DFT results

transition-state theory on r2SCAN+rVV10 (no better than guessing on published processes) run on Cu₂O(100) model of Cu native oxide with 5.6 bridging OH nm⁻² compared with amorphous SiO₂ with 4.1 OH nm⁻², initial uptake of WCl5 with no inhibitor, partial pressure of the precursor: 10 Pa (remark: this method missed its lab check on sticking probabilities; first steps on ideal surfaces, not a film's selectivity; one patch of a glass that a learned potential made; the slab has a lower form; this approach missed its lab check on selectivity) finished: decimal log of the ratio of uptake rates on oxidized Cu and on SiO₂ at 250 °C = 0.1, decimal log of the ratio of uptake rates on oxidized Cu and on SiO₂ at 400 °C = 0.7, decimal log of the ratio of uptake rates on oxidized Cu and on SiO₂ at 550 °C = 1.2